Calculated properties

Within HSE, Ga on Cd's site in wurtzite CdS [P63mc] is found to have a distance from the Ga atom to its nearest neighbour, S (charge +1) of 2.32 Å and a displacement of the Ga atom from the lattice site (charge +1) of 0.01 Å.